Computed values

* K3CePu2S6 [C2/m]: r²SCAN+rVV10 site moments (Ce) 1.01 μB, site moments (Pu) 4.74 μB
* Y2GeCl2 [R-3m]: r²SCAN+rVV10 nearest neighbours (Y–Cl) 2.81 Å, nearest neighbours (Y–Ge) 2.85 Å
* Y3RuBr3 [P21/m]: r²SCAN+rVV10 states at the Fermi level 0.28 per eV per atom
* Tl2PdSe2 [Pbam]: r²SCAN+rVV10 colour CIELAB (L*) 71, colour CIELAB (a*) 3, colour CIELAB (b*) 2, colour CIELAB (C*) 4